Simulation summary

Q: What does DFT (PBEsol) give for the band of the antisymmetric N-H stretch of hydrogen-bonded NH2 bonded to Hf and Si (one mode per cell) at the reacting site after the step N-H* + HfCl4 → N-HfCl3* + HCl on (0001) face of beta-Si3N4 carrying 6.0 NH2 sites and 6.0 NH sites per nm² (1.5 nm² cell) (remark: not checked against measurements; the product may have lower forms; rough, from few k-points)?
A: The infrared intensity (per cell, summed over both in-plane directions) is 350 km/mol.

Task: estimate the r2SCAN+rVV10 result for the band of the Si-O stretch of OH bonded to Si (mixed with the bend of OH bonded to Si; motion of the slab's own bonds; 6 modes per cell) at the reacting site before the step O-H* + SiMe2(NMe2)2 → O-SiMe2(NMe2)* + HNMe2 on Q³ α-cristobalite SiO2(101) surface (4.9 SiOH nm⁻²) (1.6 nm² cell) (remark: not checked against measurements).
Answer: infrared intensity (per cell, field normal to the surface) 470 km/mol

Task: estimate the rev-vdW-DF2 result for the band of the symmetric C-H stretch of CH3 bonded to C (6 modes per cell) at the reacting site after the step Si-H* + Hf(NEt2)4 → Si-Hf(NEt2)3* + HNEt2 on 2×1-reconstructed (100) face of silicon with one hydrogen atom chemisorbed on every dimer atom (1.2 nm² cell) (remark: not checked against measurements; the product may have lower forms).
Answer: infrared intensity (per cell, field normal to the surface) 24 km/mol

Q: What does rev-vdW-DF2 give for the band of the bend of CH bonded to two C and Hf (mixed with the C-C stretch of CH bonded to two C; C-C stretch of CH3 bonded to C; the 3rd highest in wavenumber of 8 such; one mode per cell) at the reacting site after the step O-H* + Hf(MeCp)2Me(OMe) → O-Hf(MeCp)2(OMe)* + CH4 on surface-hydroxylated α-Al2O3(0001) with bridge-bonded OH at an areal density of 15.3 nm⁻² (1.4 nm² cell) (remark: not checked against measurements; the product may have lower forms)?
A: The infrared intensity (per cell, field normal to the surface) is 0.9 km/mol.

Q: What does DFT (PBEsol) give for the band of the symmetric Ru-N stretch of NH2 bonded to two Ru (one mode per cell) at the reacting site after the step NH3 → NH2* + H* (NH3 dissociates at a bond to H) on bare ruthenium (0001) substrate (1.0 nm² cell) (remark: not checked against measurements; the product may have lower forms)?
A: The infrared intensity (per cell, field normal to the surface) is 0.2 km/mol.

Task: estimate the DFT (PBEsol) result for the band of the bend of OH bonded to two Hf (the highest in wavenumber of 3 such; 3 modes per cell) at the reacting site before the step O-H* + MoO2Cl2 → O-MoO2Cl* + HCl on hydroxylated monoclinic HfO2(001) (bridging OH density 7.6 nm⁻²) (1.1 nm² cell) (remark: not checked against measurements; rough, from few k-points).
Answer: infrared intensity (per cell, summed over both in-plane directions) 520 km/mol

Q: What does rev-vdW-DF2 give for the band of the Ga-O stretch of OH bonded to Ga and Mo (one mode per cell) at the reacting site before the step O-MoO2Cl* + H2O → O-MoO2(OH)* + HCl (earlier: MoO2Cl2 binds at O-H and loses Cl as HCl) on a-InGaZnO4 (6.9 OH/nm²) (1.2 nm² cell) (remark: not checked against measurements; one small patch, and a learned potential made the glass)?
A: The infrared intensity (per cell, field normal to the surface) is 19 km/mol.